crystal, case, functional, Hirshfeld charge of Co in the first reactant [e], H–O interatomic distance for the bond undergoing reaction in the second reactant [Å], Mayer bond order (MBO) of the reactive H–O bond in the second reactant
gas-phase reaction CoCp(CO) + Si(OOH)(OSiH3)3 → CoH(OOSi(OSiH3)3)Cp(CO), second reactant: a molecular model of a hydroperoxide; surface modeled: silica, ωB97X-D3(BJ), 0.15, 0.97, 0.96